Computed values

monoclinic lead arsenide (PbAs) [C2/m] by r2SCAN+rVV10 -> volume per atom 30.0 Å^3/atom
trigonal rubidium platinum fluoride (Rb$_{2}$PtF$_{6}$) [P-3m1] by rev-vdW-DF2 (remark: doubtful) -> reciprocal of the direction-averaged inverse hole effective mass 8.107 m_e
hexagonal Nb-Sn compound Nb$_{2}$Sn [P6$_{3}$/mmc] by DFT (PBEsol) -> formation energy from the elements -0.07 eV atom⁻¹
Ba6Zn2CdIn3 [Immm] by r2SCAN meta-GGA -> density ρ 5.249 g/cm^3, mean nearest-neighbour distance 3.625 Å, ⟨d⟩ from the Cd site to its 8 NNs 3.679 Å